First-principles data

compound & case & method & remark & reaction entropy ΔS$_r$ (298 K, 1 bar) [J/(mol K)] & ZPE contribution to the enthalpy of reaction [kJ mol⁻¹] \\
\hline
the gas-phase ligand exchange Hf(N(CH3)2)4 + BH3 → HfH(N(CH3)2)3 + BH2N(CH3)2 & - & ωB97X-D3(BJ) & - & 2.9 & 11.7 \\
the gas-phase oxidative addition Co(CO)2(NO) + CH3CH2I → Co(C2H5)I(CO)2(NO) & - & ωB97X-D3(BJ) & spin-contaminated; the path may end in a higher isomer of the product & -176.2 & 5.2 \\
the gas-phase protolysis Al(N(CH3)2)3 + CH3OH → Al(N(CH3)2)2(CH3O) + HN(CH3)2 & - & ωB97X-D3(BJ) & - & 28.6 & 2.7 \\
gas-phase reaction Si(CH3)3(N(CH3)2) + Si(OH)(OSiH3)3 → Si(CH3)3(OSi(OSiH3)3) + HN(CH3)2 & second reactant: a molecular model of a lone silanol; surface modeled: silica & ωB97X-D3(BJ) & - & -29.6 & 4.8 \\
gas-phase reaction HCl + Si(NH2)(OSiH3)3 → NH3 + SiCl(OSiH3)3 & second reactant: a molecular model of an amino group on oxide; surface modeled: silicon oxynitride & ωB97X-D3(BJ) & - & 9.9 & 7.6 \\
gas-phase protolysis Mo(CH2CHCH2)Cp(CO)2 + N2H4 → Mo(NH2NH)Cp(CO)2 + CH3CHCH2 & - & ωB97X-D3(BJ) & - & 21.2 & -2.6 \\
the gas-phase reaction RuO4 + Si(NH2)(OSiH3)3 → RuO3(OSi(OSiH3)3)(NH2) & second reactant: a molecular model of an amino group on oxide; surface modeled: silicon oxynitride & ωB97X-D3(BJ) & a species has a lower, rearranged form & -188.2 & 8.4 \\
gas-phase oxidative addition of HI to Ru(CH$_2$CHCHCH$_2$)(CO)$_2$ to form RuH(CH$_2$CHCHCH$_2$)I(CO)$_2$ & - & ωB97X-D3(BJ) & a species has a lower, rearranged form; the path may end in a higher isomer of the product & -158.3 & 12.7 \\
the gas-phase oxidative addition Rh(C2H4)(acac) + CH3CH2I → Rh(C2H4)(C2H5)(acac)I & acac: acetylacetonate & ωB97X-D3(BJ) & - & -188.9 & 7.2 \\
vapor-phase ligand metathesis of WO2Cl2 with AlH3 giving WH(O)2Cl and AlH2Cl & - & ωB97X-D3(BJ) & - & 22.9 & 5.0 \\
gas-phase insertion pathway from ScCl$_3$ + SiF$_2$ to Sc(SiClF$_2$)Cl$_2$ & - & ωB97X-D3(BJ) & the bond is only partly broken in the product & -155.1 & 6.0 \\
the gas-phase reaction MoCl5 + Si(OH)(CH3)(OSiH3)2 → Mo(OSi(CH3)(OSiH3)2)Cl4 + HCl & second reactant: a molecular model of a silanol beside a methyl; surface modeled: a low-k organosilicate & ωB97X-D3(BJ) & - & -64.2 & -6.9 \\